First-principles data

ordered PbS0.5Se0.5 (space group #166), input geometry with Cm symmetry | SevenNet-l3i5 (machine-learned potential) | total-energy difference E − E_R-3m: 0.00 meV/atom
HfNbO4 (space group #88) | AM05 (remark: doubtful: it includes the strain energy of another functional's geometry) | total-energy difference E − E_R-3m: -5.57 meV/atom
HfSnSe4 (space group #65) | DFT (PBE) (remark: doubtful: it includes the strain energy of another functional's geometry) | total-energy difference E − E_R-3m: -69.13 meV/atom
1T-FeCl2 (space group #164), initially octahedrally coordinated, 1T | PET-OMat-S (machine-learned potential) (remark: doubtful: it includes the strain energy of another functional's geometry) | total-energy difference E − E_R-3m: 0.72 meV/atom
GaS (space group Fm-3m) | PET-MAD-S 1.6 (machine-learned potential) (remark: doubtful: it includes the strain energy of another functional's geometry) | total-energy difference E − E_R-3m: 333.1 meV/atom
Sb (space group #194) | PET-OMAD-S (machine-learned potential) (remark: doubtful: it includes the strain energy of another functional's geometry) | total-energy difference E − E_R-3m: 217.5 meV/atom
hcp Ag (space group P63/mmc), started as hcp | EAM (force field) | total-energy difference E − E_R-3m: 0.13 meV/atom
In2Te3 (space group I41/amd) | PET-OMat-S (machine-learned potential) (remark: doubtful: it includes the strain energy of another functional's geometry) | total-energy difference E − E_R-3m: 85.88 meV/atom
AuAlO2 (space group #166), C2/m starting geometry | AM05 (remark: doubtful: it includes the strain energy of another functional's geometry) | total-energy difference E − E_R-3m: -0.01 meV/atom
tetragonal LaOF (space group #129) | DFT (PBE) | total-energy difference E − E_R-3m: -5.01 meV/atom
Bi-IV | DFT-LDA (remark: doubtful: it includes the strain energy of another functional's geometry) | total-energy difference E − E_R-3m: 40.32 meV/atom
ordered Mg0.75Zn0.25O (space group #221) | r2SCAN meta-GGA (remark: doubtful: it includes the strain energy of another functional's geometry) | total-energy difference E − E_R-3m: -2.72 meV/atom
CdCl2 (space group #115) | r²SCAN+rVV10 | total-energy difference E − E_R-3m: 114.5 meV/atom
CaC2-III (space group C2/m) | DFT-LDA (remark: doubtful: it includes the strain energy of another functional's geometry) | total-energy difference E − E_R-3m: -52.83 meV/atom
h-MgO (space group P63/mmc) | r2SCAN meta-GGA (remark: doubtful: it includes the strain energy of another functional's geometry) | total-energy difference E − E_R-3m: -3.61 meV/atom
CoNi3 (space group P63/mmc) | PET-OMat-S (machine-learned potential) | total-energy difference E − E_R-3m: 15.63 meV/atom
CuAu-ordered InGaSb2 (space group P-4m2) | LAK (remark: doubtful: it includes the strain energy of another functional's geometry) | total-energy difference E − E_R-3m: -382.8 meV/atom
HfZrO4 (space group Cmmm) | DFT (PBE) (remark: doubtful: it includes the strain energy of another functional's geometry) | total-energy difference E − E_R-3m: -52.77 meV/atom
ordered Mg0.5Zn0.5Se (space group #160) | DFT (PBEsol) | total-energy difference E − E_R-3m: -106.8 meV/atom
ordered Si0.5Ge0.5 (space group #194) | DFT-LDA (remark: doubtful: it includes the strain energy of another functional's geometry) | total-energy difference E − E_R-3m: 272.8 meV/atom
PdNi (space group #166), starting prototype: CuPt | DFT-LDA (remark: doubtful: it includes the strain energy of another functional's geometry) | total-energy difference E − E_R-3m: 7.23 meV/atom
PtTe (space group #225) | PET-OMat-S (machine-learned potential) | total-energy difference E − E_R-3m: 182.0 meV/atom
TiS (space group #216) | DFT (PBEsol) (remark: doubtful: it includes the strain energy of another functional's geometry) | total-energy difference E − E_R-3m: 494.9 meV/atom
ordered Sc0.5Al0.5N (space group #33) | PET-OMat-S (machine-learned potential) | total-energy difference E − E_R-3m: -10.88 meV/atom